Simulation summary

We ran PBEsol+DMFT on Cu2MoSe4 (space group C2) and found that its maximum dynamically screened moment of a d shell in the paramagnetic state is 0.026 Bohr magnetons, its maximum equal-time d-shell moment is 1.775 Bohr magnetons and its quasiparticle mass enhancement is 1.047.